| compound | case | method | remark | hydrogen-to-deuterium isotope effect on the backward reaction rate at 125 °C | hydrogen-to-deuterium isotope effect on the backward reaction rate at 400 °C |
|---|---|---|---|---|---|
| O monovacancy near the interface of Al₂O₃-capped, Ga-terminated GaAs(001) | 0.1 Å into the amorphous Al2O3 from interface 1, the upper cation-terminated (001) face of GaAs against Al2O3, total charge +1, reaction: H in the O vacancy → the vacancy + H on a nearby anion | r2SCAN + harmonic transition-state theory | one path at one site in one model; the products have a lower arrangement; only H's modes are counted; no tunnelling; not checked against measurements | 4.6 | 2.6 |
| regular network O atom close to the interface of amorphous Al₂O₃ on amorphous InGa₃Zn₂O₈ | 1.2 Å into the amorphous Al2O3 from interface 2, total charge +1, reaction: O-H → H on another O, sought towards the channel's middle | r2SCAN + harmonic transition-state theory | one path at one site in one model; the products have a lower arrangement; only H's modes are counted; no tunnelling; not checked against measurements | 3.3 | 2.3 |
| V_O near the HfO₂/Si(001) interface | 1.1 Å into the amorphous HfO2 from interface 1, the upper (001) face of Si against HfO2, total charge +1, reaction: H in the O vacancy → the vacancy + H on a nearby anion | r2SCAN + harmonic transition-state theory | one path at one site in one model; the products have a lower arrangement; only H's modes are counted; no tunnelling; not checked against measurements | 4.6 | 2.6 |
| oxygen vacancy near the a-HfO₂/a-In₂O₃ interface | 0.6 Å into the amorphous In2O3 from interface 1, total charge +2, reaction: H in the O vacancy + H on a nearby anion → the vacancy + H2 | r2SCAN + harmonic transition-state theory | one path at one site in one model; only H's modes are counted; no tunnelling; not checked against measurements | 2.0 | 1.9 |
| N vacancy near the interface of Si₃N₄ on polar Al₀.₂₅Ga₀.₇₅N surfaces | 1.4 Å into the Al0.25Ga0.75N from interface 1, the metal face, (0001), of Al0.25Ga0.75N against Si3N4, total charge +2, reaction: H in the N vacancy → the vacancy + H on a nearby anion | r2SCAN + harmonic transition-state theory | one path at one site in one model; the products have a lower arrangement; only H's modes are counted; no tunnelling; not checked against measurements | 4.1 | 2.5 |
| near-interface Ge dangling bond (back bonds: 2 Ge, 1 O) in GeO₂ on Ge(001) | 0.9 Å into the Ge from interface 1, total charge 0, reaction: Ge-H + H2O → Ge-OH + H2 | r2SCAN + harmonic transition-state theory | one path at one site in one model; an end point may not be fully relaxed; more than one step, with one saddle converged; the products have a lower arrangement; only H's modes are counted; no tunnelling; not checked against measurements | 2.6 | 2.2 |
| a regular O atom near the interface of amorphous HfO2 on amorphous In3GaZn2O8 | 2.0 Å into the amorphous HfO2 from interface 1, total charge +1, reaction: O-H → H on another O, sought towards the channel's middle | r2SCAN + harmonic transition-state theory | one path at one site in one model; the end differs between HSE06 and r2SCAN; only H's modes are counted, with one too many at the saddle; no tunnelling; not checked against measurements | 1.1 | 1.1 |
| unsaturated bond on Si coordinated by two Si atoms and one O atom close to where the HfO₂/SiO₂ film meets the Si(001) surface (model 2) | 0.5 Å into the Si from interface 1, the upper (001) face of Si against SiO2, total charge +1, reaction: Si-H + H on an anion → bare Si + H2 | r2SCAN + harmonic transition-state theory | one path at one site in one model; only H's modes are counted; no tunnelling; the same calculation in HSE06 missed its lab check | 1.9 | 2.0 |
| Si DB (SiO2≡Si•) near the SiO₂/strained Si₀.₇₅Ge₀.₂₅(110) interface (Si₀.₇₅Ge₀.₂₅ lattice-matched to Si) | 1.4 Å into the amorphous SiO2 from interface 1, total charge 0, reaction: Si-H + H2O → Si-OH + H2 | r2SCAN + harmonic transition-state theory | one path at one site in one model; the products have a lower arrangement; only H's modes are counted; no tunnelling; not checked against measurements | 2.0 | 1.9 |
| a regular O atom near the interface of amorphous Al2O3 on amorphous In3GaZn2O8 | 0.4 Å into the amorphous Al2O3 from interface 1, total charge +1, reaction: O-H → H on another O, sought towards the channel's middle | r2SCAN + harmonic transition-state theory | one path at one site in one model; only H's modes are counted, with one too many at the saddle; no tunnelling; not checked against measurements | 2.6 | 1.6 |
| oxygen vacancy near the a-HfO₂/a-Al₂O₃ interface | 0.9 Å into the amorphous Al2O3 from interface 1, total charge 0, reaction: the O vacancy + H2 → 2 H on its cations | r2SCAN + harmonic transition-state theory | one path at one site in one model; the products have a lower arrangement; only H's modes are counted; no tunnelling; not checked against measurements | 1.9 | 1.6 |
| near-interface Ga dangling bond backed by three N, Al₂O₃ on Al₀.₂₅Ga₀.₇₅N(0001) | 0.9 Å into the Al0.25Ga0.75N from interface 1, the Ga face, (0001), of Al0.25Ga0.75N against Al2O3, total charge 0, reaction: Ga• + NH3 → Ga-NH2 + H | r2SCAN + harmonic transition-state theory | one path at one site in one model; the released atom ends up bonded, not free; only H's modes are counted, with one too many at the saddle; no tunnelling; not checked against measurements | 1.0 | 1.0 |
| oxygen vacancy near the a-Al₂O₃/a-InGaZnO₄ interface | 1.6 Å into the amorphous InGaZnO4 from interface 2, total charge +1, reaction: H in the O vacancy → the vacancy + H on a nearby anion | r2SCAN + harmonic transition-state theory | one path at one site in one model; the products have a lower arrangement; only H's modes are counted; no tunnelling; not checked against measurements | 5.0 | 2.7 |
| nitrogen dangling bond with two Si back-bond neighbors near the interface between nitrided SiO₂ and Si(001) | 1.9 Å into the amorphous SiO2 from interface 2, total charge -1, reaction: N-H → bare N + H in a nearby bond | r2SCAN + harmonic transition-state theory | one path at one site in one model; the products have a lower arrangement; only H's modes are counted; no tunnelling; not checked against measurements | 1.6 | 1.5 |
| an N dangling bond (backed by two Si) near the interface of Si3N4 on Si(001) | 3.0 Å into the amorphous Si3N4 from interface 1, total charge 0, reaction: N• + H2 → N-H + H | r2SCAN + harmonic transition-state theory | one path at one site in one model; the released atom ends up bonded, not free; an end point may not be fully relaxed; only H's modes are counted; no tunnelling; not checked against measurements | 4.3 | 2.4 |
| oxygen vacancy near the a-Al₂O₃/a-InGaZn₄O₇ interface | 6.7 Å into the amorphous InGaZn4O7 from interface 2, total charge +1, reaction: H in the O vacancy → the vacancy + H on a nearby anion | r2SCAN + harmonic transition-state theory | one path at one site in one model; the products have a lower arrangement; only H's modes are counted; no tunnelling; not checked against measurements | 5.0 | 2.6 |